First-principles data

Calculations on a complex of an As-on-Si substitution and an Al-on-Si substitution in low quartz (SiO₂) (charge 0, C1 symmetry, local vibrational mode: the only one, mostly of atoms other than the defect's Al, in a phonon gap) with r2SCAN yield a mode kinetic energy fraction on O at 1.80 Å from the defect's Al of 0.70, a fraction of the mode's kinetic energy on a nearby As atom of 0.13 and a fraction of the mode's kinetic energy on a nearby O atom of 0.08. With r2SCAN, we obtain for Mg on Si's site next to interstitial O in 4H-SiC (space group P63mc) (4H polytype, charge -2, C1 symmetry, local vibrational mode: the highest of 2 found about its light atoms, mainly a stretch of C-O) a mode kinetic energy fraction on the defect O of 0.50, a kinetic energy distribution (KED) fraction for one carbon atom 1.41 Å from the defect's oxygen of 0.43, a kinetic energy distribution (KED) fraction for one silicon atom 1.60 Å from the defect's oxygen of 0.03 and an angle between the c axis and the displacement of the defect O atom of 66 deg. With r2SCAN, we obtain for a complex of a C interstitial defect and a substitutional As dopant in diamond cubic Si (space group Fd3̄m, cubic) (charge +1, C1 symmetry, local vibrational mode: the highest of 2) a mode kinetic energy fraction on the defect C of 0.81, a kinetic energy distribution (KED) fraction for one silicon atom 1.78 Å from the defect's carbon of 0.10, a kinetic energy distribution (KED) fraction for one silicon atom 1.82 Å from the defect's carbon of 0.04, a kinetic energy distribution (KED) fraction for one silicon atom 1.74 Å from the defect's carbon of 0.04 and an angular deviation from ⟨111⟩ of the motion of the carbon atom in the defect of 13 deg. Calculations on a complex of a N interstitial defect and a Ti-on-Hf substitution in monoclinic HfO₂ (charge +3, C1 symmetry, local vibrational mode: the 2nd highest of 2) with r2SCAN (remark: the structure may be metastable in r2SCAN; may lie within the host's longitudinal optical band) yield a mode kinetic energy fraction on the defect N of 0.47, a mode kinetic energy fraction on O at 1.40 Å from the defect's N of 0.20, a mode kinetic energy fraction on O at 1.44 Å from the defect's N of 0.05 and a mode kinetic energy fraction on O at 1.43 Å from the defect's N of 0.02. With r2SCAN, we obtain for a complex of antisite Si on the N sublattice and an Al-on-Si substitution in beta-Si₃N₄ (charge +2, C1 symmetry, local vibrational mode: the highest of 3, mostly of atoms other than the defect's Al, in a phonon gap) a mode kinetic energy fraction on N at 2.06 Å from the defect's Al of 0.45, a mode kinetic energy fraction on N at 1.80 Å from the defect's Al of 0.12, a fraction of the mode's kinetic energy on a nearby N atom of 0.09, a fraction of the mode's kinetic energy on a nearby Si atom of 0.06 and a mode kinetic energy fraction on the defect Al of 0.03. Calculations on interstitial H next to interstitial H in wurtzite GaN (space group P63mc) (charge 0, C3v symmetry, local vibrational mode: the 2nd highest of 3, mainly a rattling of the whole H2 molecule, 2-fold degenerate) with r2SCAN yield a kinetic energy distribution (KED) fraction for one of the two H atoms in the defect of 0.79 and an E_kin(atom)/E_kin(mode) for the other of the two H atoms in the defect of 0.17. Calculations on Al on Zn's site next to interstitial O in InGaZnO4 (space group P2/m) (Ga and Zn ordered in rows, charge -1, C1 symmetry, local vibrational mode: the 3rd highest of 5 found about its light atoms, mostly of atoms other than the defect's O and Al) with r2SCAN (remark: further local modes may be missing) yield a normalised kinetic energy distribution (KED) weight of the O atom contributing more to the mode out of 2 nearby of 0.44, a proportion of the vibrational mode's kinetic energy carried by an O neighbour 1.89 Å away from the Al of the defect (greater share of 2 such neighbours) of 0.30, a fraction of the mode's kinetic energy on a nearby O atom (smaller contribution of 2 such atoms) of 0.05, a fraction of the mode's kinetic energy on an O atom 1.89 Å from the defect's Al (smaller fraction of 2 such atoms) of 0.04 and a mode kinetic energy fraction on the defect O of 0.03.